Computed values

compound & system & theory & remark & binding energy E$_{B}$ of F (free-atom reference, ε$_{F}$ = E$_{VBM}$ of cubic bixbyite In$_{2}$O$_{3}$, positive for exothermic binding) [eV] & F binding energy relative to the gas-phase atom (positive when bound, E$_{F}$ midway between the VBM and CBM of bixbyite In$_{2}$O$_{3}$) [eV] & BE w.r.t. free F atom (positive = bound, E$_{F}$ at bixbyite In$_{2}$O$_{3}$ CB edge) [eV] \\
\hline
vacant O site with fluorine introduced, located close to where amorphous Al$_{2}$O$_{3}$ meets the (001) face of bixbyite In$_{2}$O$_{3}$ & 0.0 Å from interface 2 on the amorphous Al$_{2}$O$_{3}$ side & r2SCAN & one site in one model; includes a wider rearrangement of the stack; a lower structure may be missing; not checked against measurements & 4.48 & 5.32 & 6.15 \\